Calculated properties

According to DFT-PBEsol, PtTe3 (space group P4/mmm) has a softest optical mode frequency at q = 0 (negative if unstable) of 46.01 cm-1.
At the PET-MAD-S 1.6 (machine-learned potential) level, ordered Mg0.25Zn0.75Se (space group R3m) shows a softest optical mode frequency at q = 0 (negative if unstable) of 41.09 cm-1.
According to SevenNet-0 (machine-learned potential), Rh3Sn (space group Pm-3m) has a softest optical mode frequency at q = 0 (negative if unstable) of 88.37 cm-1.
At the hybrid DFT (HSE06) level, CuV4Zn (space group P4/mmm) shows a softest optical mode frequency at q = 0 (negative if unstable) of 76.58 cm-1.
According to DFT (r2SCAN), CdN6 (space group C2) (at 15 GPa) has a softest optical mode frequency at q = 0 (negative if unstable) of 71.00 cm-1, a mean electronic dielectric constant ε_∞ of 4.416 and an orientationally averaged refractive index in the long-wavelength limit of 2.101.
According to hybrid DFT (HSE06), AsLaPt (space group I4_1md) ((110)-plane biaxial strain: +1.5%) has a softest optical mode frequency at q = 0 (negative if unstable) of 40.56 cm-1.
According to PET-OMAD-S (machine-learned potential), Mg2Cd2ZnTe5 (space group R3m) has a softest optical mode frequency at q = 0 (negative if unstable) of 19.03 cm-1, a direction-averaged lattice contribution to the thermal conductivity at 300 K of 4.288 W/(m K), a phonon thermal conductivity κ_ph in the plane normal to c at 300 K of 4.556 W/(m K), a c-axis phonon thermal conductivity κ_ph at T = 300 K of 3.752 W/(m K) and a directionally averaged lattice thermal conductivity at 300 K without isotope scattering of 4.375 W/(m K).
At the DFT (r2SCAN) level, BrLaO2Pb (space group I4mm) shows a softest optical mode frequency at q = 0 (negative if unstable) of 65.61 cm-1, a direction-averaged lattice contribution to the thermal conductivity at 300 K of 4.080 W/(m K), a phonon thermal conductivity κ_ph in the plane normal to c at 300 K of 5.802 W/(m K), a c-axis phonon thermal conductivity κ_ph at T = 300 K of 0.636 W/(m K) and a directionally averaged lattice thermal conductivity at 300 K without isotope scattering of 4.097 W/(m K).
At the DFT-PBEsol level, Sc2O3 (space group C2/m) (on the lattice of Ga2O3) (remark: doubtful: a control may not isolate what it is meant to, or may not be quite as described) shows a softest optical mode frequency at q = 0 (negative if unstable) of 134.1 cm-1 and a mean electronic dielectric constant ε_∞ of 4.880. In the lab, unstrained Sc2O3 (Ia-3) shows an electronic permittivity of 4 (square of refractive index).
At the DFT (r2SCAN) level, zinc sulphide (space group P4_2/mnm) shows a softest optical mode frequency at q = 0 (negative if unstable) of 30.31 cm-1, a mean electronic dielectric constant ε_∞ of 5.163, a direction-averaged lattice contribution to the thermal conductivity at 300 K of 16.73 W/(m K), a phonon thermal conductivity κ_ph in the plane normal to c at 300 K of 14.81 W/(m K), a directionally averaged lattice thermal conductivity at 300 K without isotope scattering of 17.61 W/(m K) and an orientationally averaged refractive index in the long-wavelength limit of 2.272. Experiment gives ZnS (phase not stated) an electronic permittivity of 5.1 (square of refractive index), a thermal conductivity of 0.27 W/(cm K) (300 K, pulse method) and a refractive index of 2.4 (Ag-activated). Experiment gives ZnS (wurtzite, P63mc) a thermal conductivity of 27 W/(m K) (in the basal plane).
According to EAM (force field), Co5Pt (space group Cmmm) has a softest optical mode frequency at q = 0 (negative if unstable) of 128.4 cm-1.
At the PET-MAD-S 1.6+D3(BJ) (machine-learned potential) level, lithium gallium sulfide (space group P-4m2) shows a softest optical mode frequency at q = 0 (negative if unstable) of 121.1 cm-1.
At the hybrid DFT (HSE06) level, MnZnSn (space group P4/nmm) (on the lattice of MnZnGe) shows a softest optical mode frequency at q = 0 (negative if unstable) of 81.91 cm-1.
According to MACE-MPA-0 (machine-learned potential), AgBaBiMg (space group F-43m) has a softest optical mode frequency at q = 0 (negative if unstable) of 62.16 cm-1.
At the DFT-PBEsol level, ScTiInAl (space group I4/mmm) shows a softest optical mode frequency at q = 0 (negative if unstable) of 110.8 cm-1.
At the PET-OMAD-S (machine-learned potential) level, Ga2B2P3Sb (space group R3m) (on the lattice of Al2B2P3Sb) shows a softest optical mode frequency at q = 0 (negative if unstable) of 63.63 cm-1.
According to hybrid DFT (HSE06), YPb2SbO6 (space group C2/m) has a softest optical mode frequency at q = 0 (negative if unstable) of -50.98 cm-1.
According to PET-OMat-S (machine-learned potential), Ba4CuZn (space group P4/mmm) has a softest optical mode frequency at q = 0 (negative if unstable) of 21.54 cm-1.
According to DFT-PBEsol, Co5MnNi2 (space group I4/mmm) has a softest optical mode frequency at q = 0 (negative if unstable) of 125.7 cm-1.
According to DFT-PBEsol, Na2SiTeO6 (space group R3) has a softest optical mode frequency at q = 0 (negative if unstable) of 186.0 cm-1, a mean electronic dielectric constant ε_∞ of 3.225, an orientationally averaged refractive index in the long-wavelength limit of 1.796 and a birefringence Δn (n_e − n_o) of -0.232.
At the DFT (r2SCAN) level, As3Ga2In (space group Pmm2) shows a softest optical mode frequency at q = 0 (negative if unstable) of 48.64 cm-1, a direction-averaged lattice contribution to the thermal conductivity at 300 K of 18.46 W/(m K) and a directionally averaged lattice thermal conductivity at 300 K without isotope scattering of 18.60 W/(m K).
At the DFT-PBEsol level, InO2Ti4Zn (space group P-6m2) ((10-10)-plane biaxial strain: -2.4%) shows a softest optical mode frequency at q = 0 (negative if unstable) of 79.95 cm-1.
At the hybrid DFT (HSE06) level, CrF6Y (space group R-3) ((0001)-plane biaxial strain: -4.5%) shows a softest optical mode frequency at q = 0 (negative if unstable) of 76.97 cm-1.
At the DFT (r2SCAN) level, Hg2MgTe5Zn2 (space group Imm2) shows a softest optical mode frequency at q = 0 (negative if unstable) of 21.80 cm-1.
According to MACE-MPA-0 (machine-learned potential), MgBi4O8 (space group P-1) has a softest optical mode frequency at q = 0 (negative if unstable) of 46.46 cm-1.
According to DFT (LDA), FRb3Te (space group Pm-3m) ((001)-plane biaxial strain: +3%) has a softest optical mode frequency at q = 0 (negative if unstable) of 42.86 cm-1.
According to DFT (r2SCAN), BaLaNi2As2 (space group P-3m1) has a softest optical mode frequency at q = 0 (negative if unstable) of 71.97 cm-1.
At the HISS level, Cd2HgTe4Zn (space group P3m1) (+2.25% shear deformation between [0001] and [11-20]) shows a softest optical mode frequency at q = 0 (negative if unstable) of 23.42 cm-1.
At the DFT-PBEsol level, Ba2HfRh2Sb4Ti (space group C222) shows a softest optical mode frequency at q = 0 (negative if unstable) of 39.62 cm-1.
According to DFT (r2SCAN), K2GaYO4 (space group P2/m) (on the lattice of K2GaInO4) has a softest optical mode frequency at q = 0 (negative if unstable) of 107.2 cm-1.
According to SevenNet-0 (machine-learned potential), Sc3YZn4 (space group P4/mmm) has a softest optical mode frequency at q = 0 (negative if unstable) of 60.02 cm-1.
According to SevenNet-0 (machine-learned potential), Zn5S2SeTe2 (space group Cm) (+2% biaxial strain in the (001) plane, other dimensions held) has a softest optical mode frequency at q = 0 (negative if unstable) of 41.81 cm-1.